crystal	symmetry	method	result
Ge3Se2S	C2/m, no. 12	DFT-r2SCAN	density 5.28 g/cc; ΔE vs. competing phases 128 meV atom⁻¹; cohesive energy 3.41 eV per atom
Zr3S (001) surface	P42/n, no. 86	r2SCAN+rVV10	surface energy σ 1.90 J m-2
ZnMg4Se5 (310) surface	Cmc21, no. 36	r2SCAN+rVV10	surface energy σ 0.59 J m-2
InIrMg (001) surface	Pmmm, no. 47	DFT-r2SCAN	surface energy σ 1.15 J m-2